DFT results

According to SevenNet-l3i5 (machine-learned potential), NiSi in C2/c, monoclinic (remark: doubtful) has an energy difference ΔE with respect to the Pmmn ordered configuration of 137.1 meV per atom.